Calculated properties

With HSE06-D3(BJ)//r2SCAN+rVV10, we obtain for the reaction O-H* + HfCpCl3 → O-HfCl3* + CpH (HfCpCl3 = trichloro(cyclopentadienyl)hafnium) at a full inhibitor layer of (dimethylamino)trimethylsilane (bound by SiMe3(NMe2) + H* → SiC3H9* + C2H7N; 2.8 per nm²) on amorphous SiO2 with 4.1 OH per nm² (1.45 nm² cell) (remark: not checked against measurements; one patch of a glass that a learned potential made; the slab has a lower form) an E(adsorbed products) − E(separated reactants) of 1.63 eV and an energy of the separated products relative to the separated reactants of 0.46 eV.
Calculations on the reaction SiH2Cl2(g) → SiHCl2* + H* (dissociative adsorption) at the two atoms of one dimer (bare Si and bare Si) on clean Si(001)-(2×1) with a single substitutional C in the top layer, at the nearest equivalent site not directly bonded to the reaction site (2.36 nm² cell) with transition-state theory on HSE06-D3(BJ)//r2SCAN+rVV10 (remark: r2SCAN+rVV10 missed its lab check on barriers) yield a log10 of the number of barrier crossings per second per free site from the gas at 1 Torr, 400 °C of 3.6, a log10 of the number of barrier crossings per second per free site from the gas at 1 Torr, 600 °C of 3.1, a log10 of the number of barrier crossings per second per free site from the gas at 1 Torr, 800 °C of 2.8, a log10 of the number of barrier crossings per second per free site from the gas at 1 Torr, 1000 °C of 2.7, a log10 of the rate constant in s⁻¹ from the adsorbed state at 400 °C of 10.2 and a log10 of the rate constant in s⁻¹ from the adsorbed state at 600 °C of 10.5.
With PBE0-D3(BJ)//ωB97X-D3(BJ), we obtain for the gas-phase oxidative addition Ir(MeCp) + SiH4 → IrH(MeCp)(SiH3) (remark: the same calculation in ωB97M-V missed its lab check on transition metals' reaction enthalpies; strong spin-orbit coupling is left out) a 298 K reaction enthalpy of -308.2 kJ/mol.
With HSE06 on r2SCAN geometries, we obtain for an O atom (bonded to 1 Ga and 3 Zn; 3.18 Å from the defect) at an O vacancy holding one H (charge -1; as H on metal; the missing O was bonded to 1 Ga and 3 Zn; nearest metals Ga at 1.7 Å, Zn at 2.0 Å, Zn at 2.7 Å, Zn at 3.1 Å and Zn at 3.2 Å) in a-InGaZnO (In:Ga:Zn = 1:3:6) (remark: such values missed their lab check; a learned potential made the glass; it may ionize in a larger cell; metals trap two of the electrons, and in HSE06 such forms are almost never as stable as charge +1) a C_Q(¹⁷O) of -2.65 MHz.